Simulation summary

r2SCAN meta-GGA run on amorphous indium gallium zinc oxide with an atomic ratio of In:Ga:Zn = 2:1:1, O atom (bonded to 3 In and 1 Zn; 3.36 Å from the defect) at interstitial H (charge -1; as H on metal; nearest metals In at 1.8 Å, In at 1.9 Å, Zn at 2.7 Å, Zn at 3.0 Å and In at 3.2 Å) (remark: such values missed their lab check; a learned potential made the glass; usually not the lowest form at this charge) finished: ¹⁷O quadrupole coupling constant (C_Q) = -3.59 MHz, ηQ = 0.20
HSE06 hybrid DFT run on wurtzite AlN (P6_3mc), Mg_Al-Ge_Al pair, charge -1, spin 1/2, about C1 symmetry, nucleus: Al with 4 N at 1.83 to 1.91 Å, 3.21 Å from the atom with the most spin (remark: this charge is never the stable one; rough, as it's sensitive to the k-mesh; the isotropic part lacks core polarization) finished: smallest-magnitude principal component of A(²⁷Al) = 11.0 MHz, intermediate-magnitude principal value of the ²⁷Al hyperfine tensor = 11.5 MHz, largest-magnitude principal component of A(²⁷Al) = 15.5 MHz
GGA-PBEsol run on CoSi2 (Fm-3m), random substitution of cobalt by rhodium, defect-to-lattice-site ratio 12.1:100, corresponding to 36% of the cobalt positions finished: d_min(Rh–Rh) = 3.08 Å, closest Rh···Co contact = 3.50 Å, closest Rh···Si contact = 2.34 Å, d_min(Co–Co) = 3.63 Å, closest Co···Si contact = 2.22 Å, d_min(Si–Si) = 2.44 Å
r²SCAN+rVV10 run on α-cristobalite SiO2(101) with a single-silanol density of 4.9 nm⁻², reaction O-In(NMe2)2* + H2O → O-In(NMe2)(OH)* + HNMe2 (co-reactant's ligand exchange; following O-H* + In(NMe2)3 → O-In(NMe2)2* + HNMe2; the grafted In is bonded to one O and one OH of the surface), 1.63 nm² supercell (remark: this method missed its lab check on barriers; a barrierless path may exist; a lower path may exist; the starting surface has a lower form) finished: energy barrier relative to the adsorbed reactants = 0.15 eV, transition-state energy relative to the separated reactants = -0.66 eV, E(TS) − E(adsorbed products) = 0.44 eV, overall Ea (max. rise from any state to a later state, incl. desorption) = 0.92 eV
r²SCAN-D4//ωB97X-D3(BJ) run on isolated-molecule (gas-phase) reaction Ti(CH3CH(CH3)O)4 + CH3OH → Ti(CH3CH(CH3)O)3(CH3O) + CH3CH(CH3)OH (remark: the same calculation in ωB97M-V missed its lab check on transition metals' reaction enthalpies) finished: ΔrH(298 K) = 2.8 kJ mol⁻¹
r2SCAN meta-GGA run on an extra O atom in amorphous Pd80Si20, in one cell, at the highest saddle of the easiest endless path, with nearby atoms Pd 2.13, Pd 2.15, Pd 2.24, Pd 2.24, Pd 2.61, Pd 2.64 Å away (remark: a learned potential made the glass) finished: atoms-in-molecules (AIM) net charge on the O atom = -0.93 e, O partial volume (approx.) = 8.6 Å³, largest single-atom displacement in the host matrix (species: Pd) = 0.71 Å
rev-vdW-DF2 run on cleavage of SiH3CH3* into SiH2CH3* + H* on a NiSi2(111) slab terminated by Si and pre-covered by 5.2 CH2CHCH2 per nm², surface cell area 1.15 nm² (remark: this method missed its lab check on clean surfaces' barriers; the layer has a lower arrangement that the search missed; the surface itself rearranges; the search may have missed a lower arrangement of the layer) finished: transition-state energy referenced to the vapour-phase reactant = 1.09 eV, transition-state energy relative to that on the clean surface, both referenced to the gas phase = 0.63 eV
optB88-vdW//rev-vdW-DF2 run on cleavage of adsorbed SiH3N(CH3)2 to adsorbed SiH2N(CH3)2 plus adsorbed H on Ru/Si-terminated CsCl-type RuSi(110) precovered to 3.1 PF3 per nm², surface cell area 0.97 nm² (remark: the same calculation in rev-vdW-DF2 missed its lab check on clean surfaces' barriers) finished: forward activation barrier from the adsorbed reactant = 0.26 eV, transition-state energy referenced to the vapour-phase reactant = -1.21 eV, transition-state energy relative to that on the clean surface, both referenced to the gas phase = 0.62 eV